DFT results

With DFT-LDA, we obtain for Ca-doped polar orthorhombic HfO2 (Pca2₁) with Ca on 6.25% of cation sites and charge-compensating vacancies on 3.12% of O sites (fully relaxed, one Hf30Ca2O62 SQS, uniform switching through the tetragonal P4_2/nmc structure) (remark: the same calculation in r2SCAN+rVV10 missed its lab check; the tetragonal structure is distorted; real films switch at far lower fields) an intrinsic coercive field from the path's steepest slope (forward) of 14.6 MV/cm and an intrinsic coercive field from the path's steepest slope (backward) of 9.8 MV/cm.
Calculations on a Zn atom (bonded to 4 O; 3.50 Å from the defect) at an O vacancy holding one H (charge +1; as H on metal; the missing O was bonded to 1 In and 3 Zn; nearest metals Zn at 1.9 Å, Zn at 2.0 Å, In at 2.4 Å, Zn at 2.8 Å and Zn at 3.1 Å) in a-In-Zn-O (cation ratio In:Zn = 1:5) with DFT (r2SCAN) (remark: such values missed their lab check; a learned potential made the glass) yield a quadrupole coupling C_Q of ⁶⁷Zn of 13.9 MHz and a field-gradient asymmetry η of 0.44.